the aqueous cleavage of the Si-O bond of SiF3-OSi(OH)3 (a cluster model of SiO2) by HO2⁻ (keeping its O-O bond), 3 further explicit waters, etchant at 1 mol/L, associative path | LC-ωPBE-D3(BJ)/SMD//B3LYP-D4 (remark: this method missed its lab check; the change with temperature is unreliable) | log10 of the per-bond transition state theory rate in s⁻¹ at 80 °C in 1 M etchant 6.2